With r2SCAN-D4/SMD//B3LYP-D4, we obtain for the aqueous cleavage of the Si-Si bond of Si(OH)3-SiH2F (a cluster model of silicon) by HF (3 further explicit waters, etchant at 1 mol/L, associative path) (remark: this method missed its lab check) a Gibbs free energy of the reactant complex relative to the separated reactants at 25 °C of 14.6 kJ mol⁻¹, a relative Gibbs free energy of TS1 (Si-F bond forming and 2 H transfers, 25 °C, separated reactants set to zero) of 33.4 kJ mol⁻¹, a ΔG of the first intermediate (adduct) vs. separated reactants at 25 °C of 20.8 kJ mol⁻¹, a Gibbs free energy of TS2 (Si–Si bond cleavage) relative to the separated reactants at 25 °C of 74.5 kJ mol⁻¹, a ΔG of the second intermediate vs. separated reactants (bond broken, new group bound to the center, 25 °C) of 46.7 kJ mol⁻¹ and a relative free energy of TS3 (3 H transfers, 25 °C, isolated reactants = 0) of 39.1 kJ mol⁻¹.
With r2SCAN-D4/SMD//B3LYP-D4, we obtain for H₃O⁺-mediated hydrolytic rupture of the Ti–N bond of the oxidized titanium nitride surface model TiF₃-NH₂ in aqueous acid (3 additional explicit water molecules, 1 M etchant, hydrolysis) (remark: this method missed its lab check; includes the metal's uptake of water; the metal may hold too few waters) a Gibbs free energy of the reactant complex relative to the separated reactants at 25 °C of -93.8 kJ mol⁻¹, an activation free energy ΔG‡ for breaking the Ti-N bond at 25 °C (referenced to infinitely separated reactants) of -29.4 kJ mol⁻¹ and a product-complex free energy at 25 °C, referenced to the free reactants of -126.5 kJ mol⁻¹.
Calculations on Ge-Ge bond oxidation by aqueous peracetic acid (Ge cluster model Ge(GeH₃)(OH)₂-GeH₃) (with 3 extra water molecules treated explicitly, 1 mol L⁻¹ etchant, oxidation via a multistep mechanism) with ωB97M-V/SMD//B3LYP-D4 (remark: this method missed its lab check) yield a Gibbs free energy of the reactant complex relative to the separated reactants at 25 °C of 16.3 kJ mol⁻¹, a Gibbs energy of activation for TS1 measured from the separated reactants (Ge-O formation and H transfer, 25 °C) of 69.3 kJ mol⁻¹ and a Gibbs free energy of the intermediate (adduct) relative to the separated reactants at 25 °C of 29.3 kJ mol⁻¹.
With ωB97M-V/SMD//B3LYP-D4, we obtain for rupture of the silicon–carbon bond of the low-k organosilicate model compound Si(OH)₃-CH₃ by the F⁻ anion in an aqueous medium (4 additional explicit water molecules, 1 M etchant, associative mechanism) (remark: this method missed its lab check) a Gibbs free energy of the reactant complex relative to the separated reactants at 25 °C of 12.7 kJ mol⁻¹, a free energy of the Si–F bond-forming transition state TS1 relative to the isolated reactants at 25 °C of 51.6 kJ mol⁻¹, a Gibbs free energy of the intermediate (adduct) relative to the separated reactants at 25 °C of 38.1 kJ mol⁻¹, a Gibbs energy of the Si–C cleavage/H-transfer transition state (TS2) at 25 °C measured from the reactants at infinite separation of 159.3 kJ mol⁻¹ and a product-complex free energy at 25 °C, referenced to the free reactants of -68.5 kJ mol⁻¹.